{"compound": "TiZnGa", "space_group": "P-6m2", "method": "HSE06 hybrid DFT", "lowest optical phonon frequency at Γ (imaginary shown as negative) [cm^-1]": 79.25}
{"compound": "Ta2NbN3", "space_group": "P-62c", "method": "r2SCAN meta-GGA", "unit cell dimension a [Å]": 5.209, "c-axis length [Å]": 5.823, "calculated density [g cm⁻³]": 12.06, "mean nearest-neighbour (NN) spacing [Å]": 2.079}
{"compound": "Cs2LiInF6", "space_group": "P-3m1", "method": "r²SCAN+D3(BJ)", "lowest optical phonon frequency at Γ (imaginary shown as negative) [cm^-1]": 46.73, "direction-averaged optical dielectric constant": 2.209, "long-wavelength index of refraction (isotropic average)": 1.486, "signed birefringence (nε − nω)": 0.009}
{"compound": "NbAu5", "space_group": "Cmmm", "system": "-2.4% uniaxial strain along [001]", "method": "DFT (PBEsol)", "cell volume per atom [A^3/atom]": 17.1}